First-principles data

At the r2SCAN+rVV10 level, the (10-14) surface of Y2CS (R-3m) shows an E_surf of 1.07 J/m^2.
According to r2SCAN meta-GGA, the (411) surface of UPt8 (I4/mmm) has an E_surf of 1.71 J/m^2.
According to r2SCAN meta-GGA, a (104)-oriented Cu2ThSi2 surface (No. 139) has an E_surf of 1.44 J/m^2.
According to r2SCAN+rVV10, a (10-1)-oriented In4HgTe2Se surface (No. 10) has an E_surf of 0.40 J/m^2.
At the r2SCAN meta-GGA level, the (110) surface of chalcopyrite LiGaTe2 (I-42d) shows an E_surf of 0.33 J/m^2.
According to r2SCAN meta-GGA, a (211)-oriented trirutile WV2O6 surface has an E_surf of 1.16 J/m^2.
According to r2SCAN meta-GGA, a (001)-oriented Cd2SiS4 surface (No. 82) has an E_surf of 0.52 J/m^2.
At the r2SCAN meta-GGA level, the (12-32) surface of Ce2Co15Ga2 (R-3m) shows an E_surf of 1.98 J/m^2.
At the r2SCAN meta-GGA level, a (11-1)-oriented HgAg2GeTeSe3 surface (No. 8) (remark: perhaps lowered by a distortion) shows an E_surf of 0.25 J/m^2.
At the r2SCAN meta-GGA level, a (10-11)-oriented CaAs2O6 surface (No. 162) shows an E_surf of 0.86 J/m^2.
At the r2SCAN meta-GGA level, the (123) surface of Cu2MgSnTe4 (I-4) (remark: may be polar) shows an E_surf of 0.41 J/m^2.
According to r2SCAN meta-GGA, a (-111)-oriented CrTi7C16O48 surface (No. 2) has an E_surf of 0.49 J/m^2.
According to r2SCAN meta-GGA, a (001)-oriented AlGaSb2 surface (No. 115) has an E_surf of 0.72 J/m^2.
At the r2SCAN+rVV10 level, the (13-1) surface of NaSbBr4 (C2/c) (remark: perhaps lowered by a distortion) shows an E_surf of 0.18 J/m^2.
According to r2SCAN meta-GGA, a (01-12)-oriented Y8CN3 surface (No. 166) has an E_surf of 1.01 J/m^2.
According to r2SCAN meta-GGA, a (010)-oriented wolframite-type gallium tantalate surface (No. 13) has an E_surf of 0.91 J/m^2.